Computed values

HSE06 ΔSCF on r2SCAN geometries predicts that an In atom (neighbours O at 2.10, 2.12, 2.20 and 2.22 Å; H at 1.83 Å; nearest metal In at 3.04 Å; 1.83 Å from the defect) at an O vacancy with one H 2.5 Å away (charge -1; as H on metal; the missing O was bonded to 3 In and 1 Zn; the metals nearest to the vacant site are In at 1.6 Å, In at 1.8 Å, Zn at 2.7 Å, In at 2.7 Å and In at 3.3 Å) in amorphous phase of In-Ga-Zn-O with 5:1:3 cation stoichiometry (remark: not checked against measurements; a learned potential made the glass; metals trap two of the electrons, and in HSE06 such forms are almost never as stable as charge +1; without the cell's charged background, about 0.2 eV higher per unit of positive charge) has a core-level In 3d binding-energy shift (relative to its element's mean in the defect-free film) of -0.41 eV.
LAK ΔSCF on r2SCAN geometries gives a Zn atom (with a share of the trapped electrons; neighbours O at 2.02, 2.04 and 2.08 Å; nearest metal Ga at 2.56 Å; 1.73 Å from the defect) at an O vacancy (charge 0; the missing O was bonded to 1 Ga and 2 Zn; nearest metals Ga at 1.5 Å, Zn at 1.7 Å, Zn at 2.2 Å, Zn at 3.1 Å and Zn at 3.2 Å) in amorphous In-Ga-Zn oxide (In:Ga:Zn = 1:1:4) (remark: not checked against measurements; a learned potential made the glass) a core-level Zn 2p binding-energy shift (relative to its element's mean in the defect-free film) of 0.13 eV.
DFT-r2SCAN gives an I interstitial (Iᵢ) in hexagonal NTa (P-6m2) (most stable site, I takes a site of N and pushes that atom out, I next to 4 N and 6 Ta, host N displaced off the lattice sites) a Bader charge of I of -0.46 e and a Bader volume of I of 17.0 Å³.
r2SCAN on r2SCAN+rVV10 geometries predicts that the reaction Si-Si + HCl → Si-Cl + H-Si of one molecule with one Si-Si bond in amorphous SiO_x (x = 1.5) in a supercell of composition Si₄₄O₆₆ (minimum over the sampled bonds of this type) (remark: barely checked against measurements; the glass is a bond-switching model; probably about 0.2 eV too low, to judge by coupled cluster on molecules) has a transition-state energy (relative to the free gas and the empty glass) of 0.98 eV.